First-principles data

orthorhombic TaRuP (Pnma), at the r2SCAN equilibrium geometry, lattice constants ordered b < a < c by PBEsol => (ρ₀λ)_a, constant mean free path 35.2 ×10⁻¹⁶ Ω m², resistivity–mean free path product for transport along b, constant-λ approximation 30.5 ×10⁻¹⁶ Ω m², resistivity–mean free path product for transport along c, constant-λ approximation 62.6 ×10⁻¹⁶ Ω m², ρλ (constant λ, from direction-averaged σ) 38.9 ×10⁻¹⁶ Ω m²
fcc Rh by TASK (remark: not checked against measurements) => product of bulk resistivity and electron mean free path, ρ₀λ, for constant mean free path 3.18 ×10⁻¹⁶ Ω m²
orthorhombic IrCuB (Fdd2), r2SCAN-optimized geometry with lattice parameters c < a < b by r2SCAN + spin-orbit coupling => (ρ₀λ)_a, constant mean free path 46.5 ×10⁻¹⁶ Ω m², resistivity–mean free path product for transport along b, constant-λ approximation 34.6 ×10⁻¹⁶ Ω m², resistivity–mean free path product for transport along c, constant-λ approximation 32.0 ×10⁻¹⁶ Ω m², ρλ (constant λ, from direction-averaged σ) 36.7 ×10⁻¹⁶ Ω m²
ZrTi2Ga4 (I4/mmm), r2SCAN structure by LAK => (ρ₀λ)_a, constant mean free path 18.3 ×10⁻¹⁶ Ω m², resistivity–mean free path product for transport along c, constant-λ approximation 8.78 ×10⁻¹⁶ Ω m², ρλ (constant λ, from direction-averaged σ) 13.4 ×10⁻¹⁶ Ω m²